Calculated properties

GGA-PBEsol gives KTlCu2Br4 (I222) a mh* (harmonic average over directions) of 2.123 m0, a polycrystalline shear modulus in the Voigt-Reuss-Hill approximation of 5.00 GPa, a VRH Young's modulus of 13.30 GPa, a maximum zone-centre phonon frequency ω_max of the modelled cell of 305.9 cm^-1, a νH of 0.329 and a speed of sound (longitudinal, polycrystalline) of 2.002 km s⁻¹.

rVV10 predicts that SrGe2Cl6 (C2/m, monoclinic) (remark: doubtful) has a mh* (harmonic average over directions) of 1.946 m0.

GGA-PBEsol predicts that Cu2AlGaO4 (copper aluminum gallium oxide) (P-3m1, trigonal) (superlattice, 1/1 stacking) (remark: doubtful: two programs disagree under PBEsol) has a mh* (harmonic average over directions) of 3.927 m0.

PBEsol+D3(BJ) predicts that NaAgS (sodium silver sulfide) (P63/mmc, hexagonal) (remark: doubtful: it relaxed to a cell whose proportions differ from the given one's by over 8%) has a mh* (harmonic average over directions) of 0.107 m0.

r2SCAN-L predicts that Sn3S2BrCl (Cm, monoclinic) has a mh* (harmonic average over directions) of 0.266 m0.

GGA-PBEsol predicts that zinc zirconate (R-3, rhombohedral) (remark: doubtful) has a mh* (harmonic average over directions) of 1.700 m0.

DFT-LDA gives AgCuCdGeS4 (I-4, tetragonal) a mh* (harmonic average over directions) of 0.188 m0.

r²SCAN predicts that ScNiAs (scandium nickel arsenide) (F-43m, cubic) has a mh* (harmonic average over directions) of 0.272 m0, a polycrystalline shear modulus in the Voigt-Reuss-Hill approximation of 74.11 GPa, a VRH Young's modulus of 186.0 GPa, an elastic stiffness coefficient c11 of 220.1 GPa and an elastic stiffness coefficient c12 of 79.63 GPa.

AM05 gives strontium aluminate (P21/m, monoclinic) (remark: doubtful) a mh* (harmonic average over directions) of 1.040 m0.

r²SCAN predicts that Mg2Cd4ZnTe7 (magnesium cadmium zinc telluride) (R3m, rhombohedral) has a mh* (harmonic average over directions) of 0.330 m0.

SG4 predicts that AgZn2GaTe4 (silver zinc gallium telluride) (I-42m, tetragonal) has a mh* (harmonic average over directions) of 0.176 m0, a polycrystalline shear modulus in the Voigt-Reuss-Hill approximation of 20.02 GPa, a VRH Young's modulus of 52.95 GPa, an elastic stiffness coefficient c11 of 67.43 GPa and an elastic stiffness coefficient c12 of 41.31 GPa.

LMBJ predicts that SrMg3Si2 (strontium magnesium silicide) (Pn-3m, cubic) (remark: doubtful: the gap is so narrow that the bands may be inverted) has a mh* (harmonic average over directions) of 1.853 m0.

r²SCAN gives CaGeF6 (Fm-3m, cubic) (remark: doubtful) a mh* (harmonic average over directions) of 4.612 m0.

DFT-LDA gives Li2GaAlO4 (lithium gallium aluminum oxide) (I-4, tetragonal) (remark: doubtful) a mh* (harmonic average over directions) of 3.325 m0.

r²SCAN gives monocalcium aluminate (Cmcm, orthorhombic) a mh* (harmonic average over directions) of 1.148 m0.

HLE16 gives CaP4 (P21/c) a mh* (harmonic average over directions) of 0.676 m0.

r2SCAN+D3(BJ)-ATM predicts that Lu4N2O3 (C2/m, monoclinic) has a mh* (harmonic average over directions) of 2.296 m0.

r²SCAN gives CsNaCdO2 (C2/m) (remark: doubtful) a mh* (harmonic average over directions) of 2.421 m0.

r2SCAN+D3(BJ) gives SiAsS (P-1) a mh* (harmonic average over directions) of 1.282 m0.

rev-vdW-DF2+U predicts that LaSH (P63/mmc, hexagonal) (remark: doubtful) has a mh* (harmonic average over directions) of 1.123 m0.

r2SCAN+D3(BJ) predicts that MgIn2S4 (I-42m) (remark: doubtful) has a mh* (harmonic average over directions) of 0.618 m0.

GGA-PBEsol gives LuHfTaO6 (P42nm) a mh* (harmonic average over directions) of 2.988 m0, a polycrystalline shear modulus in the Voigt-Reuss-Hill approximation of 93.76 GPa, a VRH Young's modulus of 244.6 GPa, an elastic stiffness coefficient c11 of 262.1 GPa and an elastic stiffness coefficient c12 of 186.7 GPa.

r²SCAN gives Sc3Al2AgSe8 (scandium aluminum silver selenide) (R3m, rhombohedral) a mh* (harmonic average over directions) of 0.465 m0, a maximum zone-centre phonon frequency ω_max of the modelled cell of 335.7 cm^-1 and a mixing energy relative to Sc5AgSe8 and Al5AgSe8 in the F-43m structure of -3.156 meV per atom.

SCAN gives NaMgIrH6 (sodium magnesium iridium hydride) (F-43m, cubic) a mh* (harmonic average over directions) of 0.974 m0.

r²SCAN gives SrCaMgAsSb (Cmc21, orthorhombic) (remark: doubtful: two programs disagree under PBEsol) a mh* (harmonic average over directions) of 0.631 m0.

GGA-PBEsol gives Al4GeAs2Se (I-42m, tetragonal) (remark: doubtful) a mh* (harmonic average over directions) of 0.502 m0.

GGA-PBEsol predicts that In3Al4P7 (indium aluminum phosphide) (R3m, rhombohedral) has a mh* (harmonic average over directions) of 0.281 m0, a polycrystalline shear modulus in the Voigt-Reuss-Hill approximation of 38.87 GPa, a VRH Young's modulus of 99.87 GPa, an elastic stiffness coefficient c11 of 136.4 GPa and an elastic stiffness coefficient c12 of 51.33 GPa.

r²SCAN predicts that Pb2CdSeSTe (Cm, monoclinic) has a mh* (harmonic average over directions) of 0.474 m0, a maximum zone-centre phonon frequency ω_max of the modelled cell of 205.5 cm^-1 and a mixing energy relative to Pb2CdSe2Te and Pb2CdS2Te in the P3m1 structure of 3.550 meV per atom.

GGA-PBEsol gives lead antimonate (Imma, orthorhombic) a mh* (harmonic average over directions) of 1.544 m0, a polycrystalline shear modulus in the Voigt-Reuss-Hill approximation of 72.40 GPa, a VRH Young's modulus of 186.3 GPa, a νH of 0.287 and a speed of sound (longitudinal, polycrystalline) of 5.401 km s⁻¹.

MGGAC predicts that Ca3Al2GaSi2NbO14 (C2, monoclinic) (remark: doubtful) has a mh* (harmonic average over directions) of 3.379 m0.

r²SCAN predicts that NaAgIn2S2Te2 (C2, monoclinic) has a mh* (harmonic average over directions) of 0.398 m0.

optB88-vdW predicts that YTeI (Pmmn, orthorhombic) (remark: doubtful) has a mh* (harmonic average over directions) of 0.437 m0.